Calculated properties

At the DFT (PBEsol) level, Sc2MoGa3 (R-3m) shows a ΘD (elastic) of 415.4 K.